Calculated properties

* Cd2Zn3Se5 (I-4m2): PET-OMat-S+D3(BJ) (machine-learned potential) formation enthalpy -0.60 eV per atom
* Mg2STe (Cm): DFT-PBEsol (remark: doubtful: it relaxed to a cell whose proportions differ from the given one's by over 8%) formation enthalpy -1.06 eV per atom
* Ca8Zn6CdSn (Cmmm): optPBE-vdW (remark: doubtful: it includes the strain energy of another functional's geometry) formation enthalpy -0.39 eV per atom
* CsHgScF6 (P312): DFT-PBEsol formation enthalpy -2.87 eV per atom
* V2SnO6 (P-31m), FM: RPA@r2SCAN formation enthalpy -2.23 eV per atom
* V6MoRu (P4/mmm): DFT-r2SCAN formation enthalpy -0.21 eV per atom
* TaNbInC (P-3m1): MACE-MPA-0 (machine-learned potential) formation enthalpy -0.44 eV per atom
* Pb3SiC (Cm): DFT-r2SCAN formation enthalpy 0.71 eV per atom
* Ga4Al3InAs6Sb2 (Cm): DFT-r2SCAN formation enthalpy -0.40 eV per atom
* Mg4Zn3CdSe8 (C2): DFT-PBEsol formation enthalpy -0.91 eV per atom
* MnIn2 (P4/mmm): DFT-PBEsol formation enthalpy 0.11 eV per atom
* Mn3FeNi4 (P4/mmm): PET-OMat-S (machine-learned potential) formation enthalpy -0.03 eV per atom
* WAl2Mo2C5 (R3m): RPA@r2SCAN formation enthalpy 0.15 eV per atom
* PuGa (I4/mmm): TM (remark: doubtful: it includes the strain energy of another functional's geometry) formation enthalpy -0.58 eV per atom
* D022 VPd3 (I4/mmm): mBEEF (remark: doubtful: it includes the strain energy of another functional's geometry) formation enthalpy -0.34 eV per atom
* NdYIn2Al4 (P4/mmm): MACE-MPA-0 (machine-learned potential) formation enthalpy -0.38 eV per atom